Computed values

Task: estimate the DFT-r2SCAN result for Mg2Zn2S3Te (space group Pmm2) (remark: doubtful: it includes the strain energy of another functional's geometry).
Answer: energy of formation -1.13 eV per atom